Simulation summary

We ran CCSD(T)//ωB97X-D3(BJ) on gaseous IrCp(CO) (name: carbonyl(cyclopentadienyl)iridium) (remark: not checked against measurements) and found that its E(neutral) − E(anion) at the anion's equilibrium geometry is 1.90 eV.

We ran r2SCAN+rVV10 on atomic N adsorbed on fluorinated α-Al2O3(1-102), with 8.2 terminal F and 8.2 bridging F per nm² (0.82/nm² coverage) (remark: the surface is metastable, as it has a lower form) and found that its Bader net charge on the adsorbed molecule or its fragments is 0.01 e, its vacuum level shift ΔE<sub>vac</sub> due to adsorption is -0.03 eV and its adsorbate spin magnetic moment from Hirshfeld partitioning (absolute value) is 2.93 μ_B.

When an ordered alloy with P on 1 of 8 As sites in GaAs [F-43m] (neutral Ga8As7P cell of symmetry F-43m, in shear on (111) along [11-2], other stresses relaxed) is calculated with r2SCAN, the elastic strain energy per atom at a shear strain of 1.4% is 0.6 meV atom⁻¹, the elastic strain energy per atom at a shear strain of 3.5% is 3.4 meV atom⁻¹, the elastic strain energy per atom at a shear strain of 7% is 12.9 meV atom⁻¹, the elastic strain energy per atom at a shear strain of 10.5% is 28.0 meV atom⁻¹, the elastic strain energy per atom at a shear strain of 14% is 47.8 meV atom⁻¹ and the elastic strain energy per atom at a shear strain of 17.5% is 71.6 meV atom⁻¹.

We ran r2SCAN on cleavage fracture on (110) planes in CaO [Fm-3m, #225] (both surfaces Ca–O terminated, initial interplanar distance 1.69 Å at the cleavage plane) (remark: on a k-mesh that may miss the band edges) and found that its theoretical band gap of the widely separated, unrelaxed cleaved halves is 2.35 eV.

We ran r2SCAN on a Zn atom (with a share of the trapped electrons; neighbours O at 1.99, 2.05 and 2.11 Å; nearest metal Ga at 2.41 Å; 4.47 Å from the defect) at an O vacancy holding one H (charge -1; as H on metal; the missing O was bonded to 1 Ga and 3 Zn; nearest metals Ga at 1.8 Å, Zn at 2.0 Å, Zn at 2.0 Å, Zn at 2.6 Å and In at 3.3 Å) in amorphous In-Ga-Zn oxide (In:Ga:Zn = 1:3:6) (remark: such values missed their lab check; a learned potential made the glass; it may ionize in a larger cell; metals trap two of the electrons, and in HSE06 such forms are almost never as stable as charge +1) and found that its zinc-67 quadrupolar coupling C_Q is 29.9 MHz and its quadrupolar asymmetry parameter η<sub>Q</sub> is 0.46.

We ran r2SCAN+rVV10//rev-vdW-DF2 on the elementary step Co(PF<sub>3</sub>)<sub>3</sub>* + * → Co(PF<sub>3</sub>)<sub>2</sub>* + PF<sub>3</sub>* on Co(0001) (remark: the same calculation in rev-vdW-DF2 missed its lab check; a bond is so stretched that an adsorbate may be little more than its pieces; a ligand is bound by another atom than usual; its magnetic state may differ from rev-vdW-DF2's) and found that its transition-state energy relative to the adsorbed reactant is 0.42 eV.

When Bi at the Σ7 (321)[-111] symmetric tilt grain boundary in fcc Cu (substituting for Cu 0.7 Å from the boundary plane, one solute atom per 0.96 nm²) is calculated with r2SCAN (remark: this method missed its lab check), the segregation energy ΔE<sub>seg</sub> from a bulk Cu substitutional site (negative if bound) is -0.69 eV.

When the reaction Si-H* + AlMe2Cl → Si-Me* + AlHMeCl (ligand's swap with surface hydrogen) on Si(100)-(2×1):H (one H per dimer atom) (slab area 1.18 nm² per cell) is calculated with transition-state theory on HSE06-D3(BJ)//r2SCAN+rVV10 (remark: not checked against measurements), the base-10 logarithm of the forward reaction rate constant (s⁻¹) from the adsorbed complex at 300 °C is 1.6 and the base-10 logarithm of the forward reaction rate constant (s⁻¹) from the adsorbed complex at 400 °C is 3.0.